Relaxed structures from a DFT study of these cases:
- the reaction Sn(CH3COO)3* + F* + CH3COOH(g) → Sn(CH3COO)4* + HF(g) at a top Sn atom (originally bonded to 6 F) on SnF4(001)
- the reaction Sn(CH3COO)4* → Sn vacancy + Sn(CH3COO)4(g) at a top Sn atom (originally bonded to 6 F) on SnF4(001)
- the reaction Sn* + 4 F* → Sn vacancy + SnF4(g) at a top Sn atom (originally bonded to 6 F) on SnF4(001)
- the reaction Sn* + 4 F* + 4 CH3COOH(g) → Sn vacancy + Sn(CH3COO)4(g) + 4 HF(g) at a top Sn atom (originally bonded to 6 F) on SnF4(001)
- the etch reaction SnF4(s) + 4 CH3COOH(g) → Sn(CH3COO)4(g) + 4 HF(g) of bulk SnF4 (I4/mmm)
- a top Sn atom (originally bonded to 6 F) carrying 3 CH3COO (the surface has 3 F fewer) on SnF4(001)
- a top Sn atom (originally bonded to 6 F) carrying 4 CH3COO (the surface has 4 F fewer) on SnF4(001)

They can include metastable forms and reference structures, such as a clean host or a free molecule. Learned potentials proposed many of the starting structures, and made any amorphous part.

A slab (C8F116H12O8Sn30), relaxed in r2SCAN+rVV10 with the first 40 atoms held:
174
Lattice="12.8433 0 0 0.0001 12.8432 0 0 0 30" pbc="T T F"
F 6.421 -0.001 6
F 2.568 1.284 6
F 11.558 2.568 6
F 7.705 3.852 6
F 3.853 5.136 6
F 0 6.421 6
F 8.99 7.705 6
F 5.137 8.99 6
F 1.284 10.274 6
F 10.274 11.558 6
Sn 6.421 -0.001 7.871
F 4.495 0.642 7.851
F 10.916 0.641 7.852
Sn 2.568 1.284 7.872
F 0.641 1.926 7.852
F 7.064 1.926 7.851
Sn 11.558 2.568 7.872
F 3.21 3.21 7.852
F 9.632 3.211 7.852
Sn 7.705 3.852 7.872
F 5.779 4.495 7.852
F 12.201 4.494 7.852
Sn 3.852 5.137 7.872
F 1.926 5.779 7.852
F 8.348 5.779 7.852
Sn -0.001 6.421 7.871
F 4.495 7.063 7.851
F 10.916 7.063 7.852
Sn 8.99 7.705 7.872
F 0.642 8.347 7.852
F 7.063 8.348 7.852
Sn 5.137 8.989 7.872
F 3.21 9.632 7.852
F 9.633 9.632 7.852
Sn 1.284 10.274 7.872
F 5.779 10.916 7.852
F 12.201 10.916 7.852
Sn 10.274 11.558 7.872
F 1.927 12.2 7.852
F 8.348 12.2 7.852
F 6.418 0.003 9.76
F 2.573 1.28 9.761
F 8.972 1.275 9.819
F 11.563 2.564 9.761
F 1.295 3.841 9.816
F 7.697 3.845 9.762
F 3.85 5.122 9.762
F 10.27 5.14 9.801
F 0.002 6.42 9.761
F 6.417 6.423 9.783
F 2.565 7.695 9.779
F 8.986 7.712 9.76
F 5.133 8.999 9.762
F 11.559 8.992 9.803
F 1.293 10.279 9.761
F 7.705 10.299 9.826
F 10.274 11.563 9.762
F 0.025 12.84 9.81
F 5.125 2.534 9.857
F 3.857 11.591 9.858
F 10.922 0.648 11.668
Sn 8.999 1.29 11.708
F 0.669 1.915 11.731
Sn 5.137 2.571 11.745
F 9.628 3.222 11.683
Sn 1.278 3.851 11.705
F 5.773 4.502 11.676
F 12.197 4.5 11.678
Sn 10.273 5.142 11.692
F 1.931 5.773 11.689
F 8.351 5.799 11.681
Sn 6.421 6.422 11.673
F 4.483 7.038 11.684
F 10.907 7.07 11.684
Sn 2.564 7.7 11.668
F 0.639 8.34 11.692
F 7.053 8.35 11.667
Sn 11.558 8.992 11.694
F 3.189 9.627 11.667
F 9.633 9.635 11.691
Sn 7.709 10.273 11.716
F 12.235 10.902 11.676
F 5.801 10.974 11.74
Sn 3.85 11.55 11.747
Sn 12.84 12.838 11.699
F 4.517 0.629 11.849
F 7.054 1.876 11.755
F 3.183 3.132 11.756
F 8.316 12.215 11.773
F 1.951 12.266 11.77
F 5.137 8.975 13.549
F 12.818 0.025 13.581
F 9.046 1.317 13.592
F 5.21 2.638 13.622
F 11.571 2.625 13.642
F 1.251 3.872 13.59
F 7.746 3.922 13.619
F 10.282 5.174 13.582
F 6.414 6.43 13.563
F 12.822 6.417 13.646
F 2.566 7.707 13.558
F 8.939 7.757 13.648
F 11.55 8.954 13.582
F 7.679 10.239 13.603
F 3.86 11.428 13.629
F 10.377 11.506 13.593
F 3.782 5.005 13.654
F 1.245 10.33 13.651
F 3.221 1.07 14.472
F 4.489 6.948 15.362
Sn 5.011 8.874 15.427
F 0.705 1.928 15.533
Sn 11.648 2.561 15.529
Sn 7.745 3.887 15.511
Sn 3.788 5.013 15.544
F 8.306 5.839 15.514
Sn 12.82 6.457 15.533
Sn 8.936 7.752 15.535
F 0.568 8.392 15.535
F 3.086 9.509 15.525
Sn 1.19 10.34 15.54
Sn 10.183 11.604 15.484
F 8.37 12.188 15.472
F 10.963 0.655 15.553
O 7.158 1.969 15.596
F 9.72 3.322 15.604
F 5.745 4.448 15.582
F 12.265 4.513 15.634
F 1.94 5.91 15.604
F 10.863 7.055 15.599
F 6.945 8.311 15.632
F 9.616 9.627 15.615
F 12.074 10.799 15.639
F 1.458 12.304 15.691
F 2.808 3.305 15.78
F 5.447 10.743 15.858
Sn 2.579 1.182 16.236
O 6.187 0.311 16.511
C 7.121 1.164 16.57
F 3.657 12.269 16.797
O 4.147 1.972 17.412
F 11.558 2.552 17.414
F 7.708 4.08 17.405
F 3.9 5.26 17.422
F 0.001 6.52 17.418
F 8.904 7.707 17.422
O 4.737 8.491 17.41
F 1.346 10.166 17.422
F 10.26 11.617 17.397
H 8.88 1.906 17.565
C 8.062 1.209 17.722
O 7.108 10.429 17.763
Sn 5.417 11.786 17.756
H 8.467 0.211 17.887
F 1.655 1.177 17.894
C 4.135 9.089 18.36
H 7.515 1.514 18.618
C 4.368 1.65 18.619
O 4.229 10.328 18.604
H 2.262 8.313 18.792
O 4.731 0.492 19
C 7.424 10.752 18.954
H 3.59 7.23 19.223
C 3.264 8.267 19.235
H 9.484 10.569 19.196
H 4.639 3.639 19.28
H 8.61 9.068 19.413
O 6.699 11.643 19.508
C 8.582 10.134 19.636
C 4.216 2.708 19.655
H 3.141 2.874 19.776
H 3.21 8.683 20.236
H 4.654 2.41 20.602
H 8.554 10.331 20.703

A slab (C8F116H12O8Sn30), relaxed in r2SCAN+rVV10 with the first 40 atoms held:
174
Lattice="12.8433 0 0 0.0001 12.8432 0 0 0 30" pbc="T T F"
F 6.421 -0.001 6
F 2.568 1.284 6
F 11.558 2.568 6
F 7.705 3.852 6
F 3.853 5.136 6
F 0 6.421 6
F 8.99 7.705 6
F 5.137 8.99 6
F 1.284 10.274 6
F 10.274 11.558 6
Sn 6.421 -0.001 7.871
F 4.495 0.642 7.851
F 10.916 0.641 7.852
Sn 2.568 1.284 7.872
F 0.641 1.926 7.852
F 7.064 1.926 7.851
Sn 11.558 2.568 7.872
F 3.21 3.21 7.852
F 9.632 3.211 7.852
Sn 7.705 3.852 7.872
F 5.779 4.495 7.852
F 12.201 4.494 7.852
Sn 3.852 5.137 7.872
F 1.926 5.779 7.852
F 8.348 5.779 7.852
Sn -0.001 6.421 7.871
F 4.495 7.063 7.851
F 10.916 7.063 7.852
Sn 8.99 7.705 7.872
F 0.642 8.347 7.852
F 7.063 8.348 7.852
Sn 5.137 8.989 7.872
F 3.21 9.632 7.852
F 9.633 9.632 7.852
Sn 1.284 10.274 7.872
F 5.779 10.916 7.852
F 12.201 10.916 7.852
Sn 10.274 11.558 7.872
F 1.927 12.2 7.852
F 8.348 12.2 7.852
F 12.817 0.002 9.813
F 2.568 1.279 9.762
F 5.136 2.542 9.827
F 11.549 2.563 9.761
F 1.284 3.85 9.804
F 7.709 3.843 9.762
F 3.856 5.13 9.76
F 10.277 5.146 9.78
F 6.427 6.42 9.784
F 12.84 6.421 9.761
F 2.573 7.702 9.801
F 8.993 7.72 9.762
F 5.145 8.997 9.762
F 11.548 9.001 9.815
F 1.28 10.278 9.761
F 3.871 11.567 9.819
F 10.268 11.561 9.761
F 6.424 12.84 9.76
F 8.985 1.251 9.859
F 7.716 10.308 9.857
Sn 0.002 0.004 11.702
Sn 8.993 1.292 11.749
F 0.605 1.94 11.676
F 7.041 1.868 11.74
Sn 5.133 2.569 11.716
F 3.209 3.207 11.692
F 9.654 3.215 11.668
Sn 1.285 3.85 11.695
F 5.79 4.492 11.666
F 12.203 4.501 11.693
Sn 10.279 5.142 11.669
F 1.935 5.772 11.683
F 8.36 5.804 11.684
Sn 6.422 6.42 11.674
F 4.492 7.041 11.679
F 10.913 7.068 11.689
Sn 2.57 7.699 11.692
F 0.646 8.341 11.678
F 7.07 8.34 11.676
Sn 11.565 8.991 11.705
F 3.215 9.62 11.682
Sn 7.706 10.271 11.745
F 12.174 10.926 11.73
Sn 3.844 11.552 11.708
F 1.921 12.194 11.668
F 4.526 0.628 11.775
F 10.891 0.576 11.771
F 9.66 9.709 11.753
F 5.789 10.966 11.757
F 8.326 12.213 11.848
F 2.456 1.337 13.591
F 8.98 1.413 13.63
F 5.164 2.606 13.603
F 1.292 3.889 13.583
F 7.708 3.87 13.551
F 3.904 5.09 13.648
F 10.276 5.134 13.559
F 0.021 6.423 13.647
F 6.43 6.411 13.563
F 2.562 7.667 13.582
F 5.1 8.913 13.615
F 11.593 8.971 13.59
F 1.27 10.219 13.644
F 7.636 10.205 13.623
F 3.794 11.523 13.591
F 0.02 12.817 13.585
F 11.594 2.508 13.659
F 9.06 7.835 13.654
F 9.634 11.771 14.463
Sn 7.831 3.972 15.429
F 8.353 5.898 15.369
F 4.467 0.658 15.456
Sn 2.655 1.239 15.482
Sn 11.649 2.499 15.548
F 9.755 3.334 15.531
F 12.275 4.448 15.537
Sn 3.906 5.091 15.535
Sn 0.022 6.383 15.533
F 4.539 7.005 15.522
Sn 9.059 7.832 15.545
Sn 5.101 8.956 15.507
Sn 1.198 10.278 15.532
F 0.765 2.042 15.642
F 3.224 3.217 15.611
F 5.897 4.532 15.631
F 1.98 5.788 15.6
F 10.902 6.926 15.603
F 0.576 8.329 15.631
F 7.101 8.396 15.58
F 3.125 9.512 15.597
O 5.678 10.876 15.58
F 12.145 10.92 15.55
F 1.882 12.185 15.557
F 11.382 0.535 15.712
F 10.057 9.53 15.773
F 7.394 2.102 15.855
Sn 10.253 11.651 16.236
C 5.711 11.687 16.549
O 6.639 12.545 16.486
F 9.174 0.56 16.796
F 2.586 1.229 17.395
F 11.496 2.681 17.429
O 8.098 4.349 17.415
F 3.939 5.136 17.422
F 0 6.326 17.419
F 8.946 7.589 17.423
F 5.15 8.776 17.404
F 1.309 10.279 17.415
O 8.651 10.835 17.356
H 3.944 10.954 17.539
Sn 7.416 1.053 17.746
C 4.769 11.641 17.702
O 5.72 2.405 17.755
F 11.144 11.628 17.909
H 4.375 12.641 17.879
C 8.701 3.746 18.361
O 8.611 2.505 18.595
C 8.349 11.131 18.551
H 5.314 11.32 18.594
H 10.564 4.556 18.783
C 5.415 2.088 18.951
O 8.055 12.301 18.957
H 7.652 9.229 19.13
C 9.569 4.565 19.242
H 3.361 2.184 19.266
H 4.16 3.741 19.345
H 9.219 5.595 19.262
O 6.151 1.207 19.506
C 8.286 10.018 19.538
C 4.254 2.696 19.636
H 9.287 9.593 19.629
H 9.648 4.125 20.232
H 7.924 10.36 20.502
H 4.331 2.569 20.712

A slab (C8F116H12O8Sn30), relaxed in r2SCAN+rVV10 with the first 40 atoms held:
174
Lattice="12.8433 0 0 0.0001 12.8432 0 0 0 30" pbc="T T F"
F 6.421 -0.001 6
F 2.568 1.284 6
F 11.558 2.568 6
F 7.705 3.852 6
F 3.853 5.136 6
F 0 6.421 6
F 8.99 7.705 6
F 5.137 8.99 6
F 1.284 10.274 6
F 10.274 11.558 6
Sn 6.421 -0.001 7.871
F 4.495 0.642 7.851
F 10.916 0.641 7.852
Sn 2.568 1.284 7.872
F 0.641 1.926 7.852
F 7.064 1.926 7.851
Sn 11.558 2.568 7.872
F 3.21 3.21 7.852
F 9.632 3.211 7.852
Sn 7.705 3.852 7.872
F 5.779 4.495 7.852
F 12.201 4.494 7.852
Sn 3.852 5.137 7.872
F 1.926 5.779 7.852
F 8.348 5.779 7.852
Sn -0.001 6.421 7.871
F 4.495 7.063 7.851
F 10.916 7.063 7.852
Sn 8.99 7.705 7.872
F 0.642 8.347 7.852
F 7.063 8.348 7.852
Sn 5.137 8.989 7.872
F 3.21 9.632 7.852
F 9.633 9.632 7.852
Sn 1.284 10.274 7.872
F 5.779 10.916 7.852
F 12.201 10.916 7.852
Sn 10.274 11.558 7.872
F 1.927 12.2 7.852
F 8.348 12.2 7.852
F 6.418 0 9.759
F 2.57 1.28 9.762
F 8.97 1.283 9.847
F 5.146 2.558 9.848
F 11.554 2.56 9.761
F 1.286 3.85 9.801
F 7.702 3.851 9.762
F 3.86 5.139 9.761
F 10.262 5.13 9.802
F 6.429 6.43 9.829
F 12.84 6.423 9.761
F 2.581 7.704 9.792
F 8.989 7.712 9.761
F 5.145 8.993 9.76
F 11.554 8.999 9.765
F 1.286 10.272 9.763
F 3.869 11.565 9.838
F 10.269 11.557 9.762
F 12.838 12.834 9.777
F 7.695 10.284 9.87
Sn 12.839 0.002 11.665
F 10.905 0.616 11.691
Sn 8.988 1.291 11.737
F 0.619 1.93 11.679
Sn 5.131 2.574 11.738
F 3.204 3.21 11.689
F 9.633 3.212 11.699
Sn 1.283 3.851 11.691
F 5.792 4.498 11.717
F 12.198 4.484 11.672
Sn 10.275 5.132 11.693
F 1.936 5.777 11.676
F 8.36 5.801 11.716
Sn 6.428 6.423 11.719
F 4.504 7.078 11.723
F 10.906 7.062 11.665
Sn 2.573 7.702 11.681
F 0.64 8.332 11.656
F 7.045 8.363 11.739
Sn 11.557 8.981 11.652
F 3.279 9.607 11.685
F 9.635 9.636 11.705
F 12.186 10.912 11.698
Sn 3.847 11.558 11.728
F 1.921 12.205 11.677
F 4.539 0.625 11.764
F 7.045 1.883 11.774
Sn 7.706 10.277 11.762
F 5.792 10.965 11.784
F 8.292 12.224 11.756
F 11.557 8.936 13.54
F 1.398 10.206 13.483
F 2.531 1.311 13.601
F 9.014 1.274 13.625
F 11.515 2.549 13.634
F 5.115 2.586 13.622
F 7.769 3.848 13.641
F 1.262 3.871 13.58
F 3.833 5.124 13.626
F 10.32 5.159 13.581
F 0.025 6.371 13.596
F 6.426 6.45 13.606
F 2.567 7.704 13.572
F 3.82 11.546 13.616
F 12.815 12.826 13.552
F 8.96 7.778 13.681
F 7.717 10.313 13.653
F 10.118 11.549 13.663
F 5.248 9.137 13.831
F 12.242 10.817 15.16
F 0.653 1.894 15.443
Sn 1.32 10.231 15.368
Sn 2.632 1.259 15.502
Sn 11.589 2.517 15.521
Sn 7.694 3.693 15.539
F 5.799 4.506 15.528
Sn 3.896 5.131 15.515
F 8.353 5.714 15.492
Sn 0.027 6.378 15.483
F 10.942 7.014 15.504
F 4.528 7.073 15.484
F 0.638 8.323 15.466
Sn 10.379 11.46 15.525
F 1.861 12.158 15.499
F 10.979 0.554 15.588
F 3.158 3.244 15.619
F 9.721 3.264 15.65
F 12.253 4.448 15.603
F 1.96 5.8 15.569
Sn 8.999 7.603 15.559
F 3.194 9.527 15.62
F 4.404 0.588 15.676
F 7.129 1.887 15.693
Sn 5.18 9 15.713
F 9.749 9.547 15.695
F 7.11 8.333 15.757
O 5.77 10.9 16.236
F 8.649 12.075 16.253
C 5.386 11.625 17.207
F 1.156 10.243 17.258
F 2.296 1.251 17.381
F 11.682 2.442 17.409
F 7.697 4.053 17.409
F 3.9 5.209 17.396
F 12.841 6.46 17.363
F 9.125 7.508 17.441
O 11.187 11.331 17.374
H 3.416 10.771 17.494
F 5.023 8.627 17.577
O 6.152 12.542 17.659
O 8.944 1.376 17.863
C 4.109 11.467 17.944
O 8.034 10.206 18.054
H 3.651 12.449 18.067
Sn 8.049 12.336 18.311
C 11.064 11.725 18.581
H 9.803 3.586 18.82
H 4.37 11.103 18.942
C 8.642 1.82 19.022
H 0.056 12.652 18.967
O 9.975 12.027 19.127
H 6.539 8.218 19.232
C 7.597 10.022 19.245
H 0.074 10.92 19.212
C 12.32 11.816 19.371
C 9.176 3.094 19.553
H 8.249 8.045 19.559
O 7.905 1.063 19.74
H 8.344 3.737 19.832
C 7.377 8.66 19.777
O 7.358 11.068 19.928
H 12.104 11.985 20.421
H 9.744 2.863 20.456
H 7.157 8.694 20.839

A slab (C8F116H12O8Sn30), relaxed in r2SCAN+rVV10 with the first 40 atoms held:
174
Lattice="12.8433 0 0 0.0001 12.8432 0 0 0 30" pbc="T T F"
F 6.421 -0.001 6
F 2.568 1.284 6
F 11.558 2.568 6
F 7.705 3.852 6
F 3.853 5.136 6
F 0 6.421 6
F 8.99 7.705 6
F 5.137 8.99 6
F 1.284 10.274 6
F 10.274 11.558 6
Sn 6.421 -0.001 7.871
F 4.495 0.642 7.851
F 10.916 0.641 7.852
Sn 2.568 1.284 7.872
F 0.641 1.926 7.852
F 7.064 1.926 7.851
Sn 11.558 2.568 7.872
F 3.21 3.21 7.852
F 9.632 3.211 7.852
Sn 7.705 3.852 7.872
F 5.779 4.495 7.852
F 12.201 4.494 7.852
Sn 3.852 5.137 7.872
F 1.926 5.779 7.852
F 8.348 5.779 7.852
Sn -0.001 6.421 7.871
F 4.495 7.063 7.851
F 10.916 7.063 7.852
Sn 8.99 7.705 7.872
F 0.642 8.347 7.852
F 7.063 8.348 7.852
Sn 5.137 8.989 7.872
F 3.21 9.632 7.852
F 9.633 9.632 7.852
Sn 1.284 10.274 7.872
F 5.779 10.916 7.852
F 12.201 10.916 7.852
Sn 10.274 11.558 7.872
F 1.927 12.2 7.852
F 8.348 12.2 7.852
F 12.83 0.007 9.83
F 2.572 1.278 9.761
F 8.981 1.271 9.84
F 5.113 2.533 9.842
F 11.561 2.568 9.761
F 1.307 3.839 9.819
F 7.696 3.844 9.762
F 3.857 5.122 9.762
F 10.266 5.138 9.789
F 0.001 6.418 9.761
F 6.42 6.425 9.777
F 2.57 7.683 9.792
F 8.985 7.714 9.761
F 5.14 8.997 9.762
F 11.564 8.999 9.817
F 1.295 10.286 9.761
F 7.702 10.292 9.819
F 3.869 11.59 9.806
F 10.269 11.565 9.762
F 6.416 12.841 9.76
F 3.207 9.618 11.636
Sn 12.831 0 11.72
F 10.906 0.645 11.728
Sn 8.992 1.291 11.731
F 0.648 1.926 11.735
F 7.038 1.86 11.732
Sn 5.13 2.569 11.731
F 9.638 3.214 11.688
Sn 1.278 3.852 11.708
F 5.776 4.493 11.666
F 12.2 4.499 11.672
Sn 10.279 5.142 11.679
F 1.936 5.772 11.691
F 8.354 5.791 11.682
Sn 6.422 6.418 11.665
F 4.498 7.059 11.698
F 10.917 7.068 11.68
Sn 2.567 7.698 11.683
F 7.051 8.35 11.685
F 0.65 8.359 11.689
Sn 11.565 8.993 11.709
F 9.649 9.666 11.689
Sn 7.717 10.265 11.707
F 12.226 10.911 11.711
F 5.789 10.956 11.736
Sn 3.83 11.542 11.692
F 1.939 12.263 11.708
F 4.522 0.618 11.835
F 3.181 3.119 11.765
F 8.303 12.214 11.774
F 6.442 6.393 13.55
F 0.02 0.039 13.599
F 8.949 1.303 13.619
F 5.224 2.613 13.614
F 7.758 3.804 13.588
F 1.24 3.875 13.591
F 3.8 5.03 13.618
F 10.302 5.16 13.565
F 2.569 7.734 13.568
F 9.011 7.824 13.622
F 11.572 8.969 13.594
F 7.711 10.265 13.595
F 3.767 11.445 13.571
F 11.504 2.622 13.719
F 0.03 6.461 13.664
F 5.152 9.045 13.686
F 1.315 10.358 13.726
F 10.358 11.562 13.736
H 6.026 11.898 13.884
F 3.125 1.099 14.426
H 6.905 0.425 14.598
H 5.145 0.376 14.68
C 6.049 12.609 14.696
F 8.487 5.812 15.339
F 4.437 7.028 15.352
Sn 7.761 3.957 15.47
F 5.817 4.588 15.482
Sn 3.821 5.106 15.509
Sn 9.001 7.781 15.513
F 0.702 1.993 15.578
Sn 11.646 2.623 15.605
F 12.221 4.582 15.6
F 1.962 5.925 15.637
Sn 0.028 6.524 15.553
F 10.939 7.169 15.559
F 7.007 8.12 15.59
F 0.735 8.421 15.586
Sn 5.121 8.93 15.58
F 3.264 9.796 15.649
Sn 1.305 10.408 15.619
F 12.164 10.766 15.599
Sn 10.313 11.63 15.643
F 11.109 0.68 15.674
F 9.647 3.288 15.685
F 2.82 3.406 15.731
F 9.563 9.689 15.7
F 1.505 12.4 15.782
F 8.562 12.353 15.78
F 6.994 2.198 15.906
O 6.104 10.614 16.028
C 6.151 11.877 15.972
Sn 2.619 1.345 16.233
F 4.626 2.008 16.639
O 6.303 12.45 17.096
O 3.474 12.59 17.313
O 7.696 4.51 17.423
F 4.064 5.225 17.382
F 12.813 6.52 17.431
F 8.951 7.577 17.389
F 4.944 8.553 17.431
F 11.575 2.693 17.487
F 1.325 10.261 17.501
F 10.554 11.543 17.531
Sn 6.235 1.476 17.826
O 8.387 1.624 17.934
F 1.948 1.89 17.919
C 6.812 4.422 18.34
O 6.092 3.403 18.55
C 3.845 12.683 18.532
H 5.954 6.287 18.675
O 4.658 0.712 18.967
C 8.4 1.125 19.106
H 3.579 10.682 19.11
C 6.632 5.611 19.208
H 7.581 6.13 19.329
H 10.084 12.777 19.36
H 2.225 11.718 19.472
C 3.315 11.674 19.484
O 7.263 0.859 19.619
H 10.389 1.644 19.588
C 9.676 0.849 19.8
H 6.176 5.339 20.155
H 3.711 11.83 20.482
H 9.518 0.709 20.865
